Compound	Space group	Functional	Result	experiment
ZrSrN$_2$	R$\bar{3}$m	r2SCAN meta-GGA	ρ 5.89 g cm⁻³; energy above the convex hull of competing phases -85 meV per atom; cohesion energy 5.83 eV/atom	-
PbAs$_2$O$_6$	P$\bar{3}$1m	HSE06, on the structure from r2SCAN, of the electrons alone, at long wavelengths	birefringence Δn calculated with HSE06 0.010; refractive index from the HSE06 hybrid functional 1.980	refractive index = 2.2 (average index)